Calculated properties

BaZrCo₂ (space group No. 123) was studied in PBEsol+DMFT, where its maximum long-time d-shell magnetic moment in the paramagnetic phase equals 0.540 μB, its maximum short-time (τ = 0) d-shell moment equals 1.484 μB and its mass enhancement m*/m equals 2.030.
Within SevenNet-l3i5+D3(BJ) (machine-learned potential), Ca2CdI6 (space group C2/m) is found to have an average volume per atom of 37.8 Å^3/atom.
AlB2PAs2 (space group Imm2) (at 15 GPa) was studied in r2SCAN, where its lowest optical phonon frequency at Γ (imaginary shown as negative) equals 140.9 cm^-1, its direction-averaged lattice contribution to the thermal conductivity at room temperature equals 138.1 W/(m·K) and its mean phonon thermal conductivity κph at room temperature, excluding phonon-isotope scattering equals 139.4 W/(m·K).
YSc₆InN₈ (space group No. 65) was studied in SCAN0, where its calculated band gap Eg equals 2.43 eV.
Within PBEsol, Sn₂Ge₂SSe₃ (space group No. 160) (+1.5% axial strain in the [112̄0] direction) (remark: doubtful: it relaxed to a cell whose proportions differ from the given one's by over 8%) is found to have a lowest optical phonon frequency at Γ (imaginary shown as negative) of -40.81 cm^-1.
Sr₂RuAlO₆ (space group No. 225) (+1.5% (001) biaxial strain) was studied in PBEsol+DMFT (remark: not the ground state), where its maximum long-time d-shell magnetic moment in the paramagnetic phase equals 2.304 μB and its maximum short-time (τ = 0) d-shell moment equals 2.626 μB.
Within LDA, CsRbGe₂F₆ (space group No. 6) is found to have a calculated band gap Eg of 3.08 eV.
Pb₄GeSn₃ (space group No. 215) was studied in PET-OMat-S (machine-learned potential) (remark: without LO-TO splitting), where its ω_max(Γ) equals 157 cm^-1.
Within r2SCAN+SOC, HfNbW₂C₄ (space group No. 25) is found to have an E_f of -0.35 eV per atom.
Within HSE06, Nb₈Ni₃Ru (space group No. 12) (-3% (001) biaxial strain) is found to have a calculated band gap Eg of 0.00 eV.
Within r2SCAN, SrTlGaP₂ (space group No. 12) is found to have an average volume per atom of 25.0 Å^3/atom.
strontium hexafluorotitanate (space group No. 166) (-1.5% (0001) biaxial strain) was studied in SOGGA, where its static k value equals 18.4.
CuPS₄ (space group No. 2) was studied in PET-OMAD-S+D3(BJ) (machine-learned potential), where its Voigt–Reuss–Hill shear modulus equals 8.00 GPa, its aggregate Young's modulus Y (VRH) equals 21.37 GPa and its Poisson's ratio from the Hill-averaged bulk and shear moduli equals 0.336.
Lu₃GaAlN₅ (space group No. 107) was studied in PET-OMat-S (machine-learned potential), where its lowest optical phonon frequency at Γ (imaginary shown as negative) equals -233.1 cm^-1.
In₄PBi₃ (space group No. 215) was studied in PET-OMat-S (machine-learned potential), where its lowest optical phonon frequency at Γ (imaginary shown as negative) equals 23.26 cm^-1.
In₂AlGaSe₆ (space group No. 1) (at a pressure of 2 GPa) was studied in r2SCAN, where its a equals 6.726 angstrom, its lattice parameter b equals 6.778 angstrom, its length of lattice vector c equals 6.857 angstrom, its ρ equals 5.092 g cm⁻³, its average nearest-neighbour interatomic distance equals 2.400 angstrom and its minimum distance from Al to its nearest neighbors equals 2.311 angstrom.